Compound & Space group & Functional & Result & lab value \\
\hline
La2Ga3Si & No. 69 & DFT-r2SCAN & nearest neighbours (Ga–Si) 2.42 Å; nearest neighbours (La–Ga) 3.30 Å & - \\
Cs3Na3MnCl8 & No. 166 & r2SCAN+U+rVV10 shifted to the HSE06 gap & onset of direct absorption at 1 per μm 5.87 eV; computed onset above band gap 0.96 eV; onset of direct absorption at 10 per μm 6.66 eV; direct absorption at 589 nm 0.00 per μm; efficiency of an ideal solar cell 0.5 μm thick by direct absorption 0.0 % & - \\
Sc5AsSe4 & No. 71 & DFT-r2SCAN & colour CIELAB (L*) 46; colour CIELAB (a*) 23; colour CIELAB (b*) -11; colour CIELAB (C*) 25 & - \\
ordered Zr2.5Ti0.5Zn2 & No. 123 & DFT-r2SCAN & states at the Fermi level 0.56 per eV per atom & - \\
Ti6GeBi2 & No. 189 & DFT-r2SCAN & shear modulus 50.0 GPa; Young's modulus 131 GPa; Poisson ratio 0.31; density 7.63 g/cm³; hydrostatic bulk modulus 113 GPa; universal anisotropy index 0.09 & - \\
Sc3TiGa12 & No. 123 & DFT-r2SCAN & states at the Fermi level per eV per atom of its element (Sc 3d) 0.47; states at the Fermi level per eV per atom of its element (Ti 3d) 0.97; states at the Fermi level per eV per atom of its element (Ga 4s) 0.11; states at the Fermi level per eV per atom of its element (Ga 4p) 0.20 & - \\
TaRuRhAl & No. 216 & DFT-r2SCAN & interband ε2 (0.5 eV) 39; interband ε2 (0.75 eV) 23; interband ε2 (1 eV) 15; interband ε2 (1.25 eV) 8.7; interband ε2 (1.5 eV) 8.6; interband ε2 (2 eV) 16 & - \\
Mn2ZnC & No. 160 & DFT-r2SCAN & interband ε2 (3 eV) 13; interband ε2 (5 eV) 11 & - \\
C13H13F3N2O4S & P-1 & r2SCAN+rVV10 & energy above hull 283 meV/atom; cohesive energy 4.81 eV/atom; density 1.68 g/cm³ & - \\
Sc3AgC & I4/mcm & DFT-r2SCAN & unscreened plasma energy of free electrons 2.38 eV; lowest plasmon 13.10 eV; sunlight absorbed by an opaque piece 55 %; daylight through a 10 nm film 25 %; width of hyperbolic range 0.00 eV; mean interband ε2 from 800 to 2500 nm 15 & - \\
Pd9PtSb2 & No. 123 & DFT-r2SCAN & electrons per atom (filled shells, Pd 4d) 9.3; band centre from the Fermi level (filled shells, Pd 4d) -2.71 eV; electrons per atom (filled shells, Pt 5d) 9.0; band centre from the Fermi level (filled shells, Pt 5d) -2.46 eV; electrons per atom (filled shells, Sb 5s) 1.6; band centre from the Fermi level (filled shells, Sb 5s) -9.99 eV & - \\
Cs3BaHg2Cl9 & No. 164 & r2SCAN+rVV10 & electrons per atom (filled shells, Cl 3p) 5.7; band centre from the valence band top (filled shells, Cl 3p) -1.53 eV & - \\
Tl2MnBr4Cl & No. 123 & r2SCAN+U+rVV10 & unscreened plasma energy of free electrons 1.67 eV; least unscreened plasma energy over polarisations 1.56 eV; lowest plasmon 0.88 eV; interband onset 4.06 eV; width of clear window above plasmon 3.18 eV; sunlight absorbed by an opaque piece 85 % & - \\
Na2UO3(IO3)4 & No. 5 & DFT-r2SCAN & volume 16.4 Å³/atom & - \\
AgScW2O8 & C2/c & DFT-r2SCAN & field gradient Vzz (Ag) -3.07 ×10²¹ V/m²; field gradient's asymmetry (Ag) 0.51; field gradient Vzz (Sc) -2.24 ×10²¹ V/m²; field gradient's asymmetry (Sc) 1; quadrupole coupling size (Sc) 11.9 MHz; highest NQR line (Sc) 2.28 MHz & - \\
ZnMn4O8 & No. 166 & r2SCAN+U shifted to the HSE06 gap & refractive index at long wavelengths 2.38; electronic permittivity 5.65; refractive index at 589 nm 2.65; birefringence at long wavelengths 0.352; birefringence at 589 nm 0.729; onset of direct absorption at 1 per μm 1.77 eV & - \\
Rh2NiSn & No. 139 & DFT-r2SCAN & magnetic moment 0.38 μB/atom & Rh2NiSn (phase not stated): saturation moment per atom 0.15 μB (4.2 K, in 66 kOe) \\
Ni3AlSi & No. 12 & DFT-r2SCAN & nearest neighbours (Ni–Si) 2.28 Å; nearest neighbours (Ni–Al) 2.44 Å; nearest neighbours (Ni–Ni) 2.45 Å & - \\
MgTi2(PO4)3 & No. 167 & r2SCAN+U shifted to the HSE06 gap & refractive index at 589 nm (across c) 1.84; refractive index at 589 nm (along c) 1.46 & - \\
Y6AmO12 & No. 148 & DFT-HSE06 & computed band gap 1.91 eV & - \\
TlCdGaF6 & No. 74 & DFT-r2SCAN & electron mass (along a) 0.78 m_e; electron mass (along b) 0.95 m_e; electron mass (along c) 1.8 m_e & - \\
BaCu4As2 & R-3m & DFT-r2SCAN & resistivity times mean free path along worst axis 43.1 ×10⁻¹⁶ Ω m² & - \\
CaZn5 & Pnma & DFT-r2SCAN & absorption of a small sphere in water (400 to 700 nm) 12 μm²/μm³; absorption of a small sphere in water (700 to 1350 nm) 4.7 μm²/μm³ & - \\
alpha-NiMoO4 & - & r2SCAN+U & Curie Weiss temperature 15 K & - \\
Tl2InSn2Cl7 & No. 44 & r2SCAN+rVV10 & field gradient Vzz (Sn) -13.7 ×10²¹ V/m²; field gradient's asymmetry (Sn) 0.26 & - \\
Ca5Zn & P4/mmm & DFT-r2SCAN & permittivity at 633 nm (ε1) -9.3; permittivity at 633 nm (ε2) 4.6 & - \\
C9H3F5O2 & P-1 & r2SCAN+rVV10 & bulk over shear modulus 2.37; longitudinal sound speed 3.31 km/s; transverse sound speed 1.72 km/s; mean sound speed 1.92 km/s; Debye temperature 263 K; minimum lattice thermal conductivity 0.79 W/(m K) & - \\
Ba6In2NF & Fm-3m & r2SCAN+rVV10 & shear modulus 15.3 GPa; Young's modulus 39.3 GPa; Poisson ratio 0.29; density 5.30 g/cm³; hydrostatic bulk modulus 30.9 GPa; universal anisotropy index 0.16 & - \\
Sc3Ru4Sb & R-3m & DFT-r2SCAN & states at Fermi level with spin-orbit coupling 0.59 per eV per atom & - \\
Ni6GaGe & No. 123 & DFT-r2SCAN & states at the Fermi level 0.63 per eV per atom & - \\
Sr2MnAu3Sb4 & P-4m2 & r2SCAN+rVV10 & formation energy -0.58 eV/atom & - \\
CsNaRhCl6 & P312 & r2SCAN+rVV10 shifted to the HSE06 gap & refractive index at long wavelengths 1.94; electronic permittivity 3.76; refractive index at 589 nm 1.88; birefringence at long wavelengths 0.162; birefringence at 589 nm 0.232; onset of direct absorption at 1 per μm 1.53 eV & - \\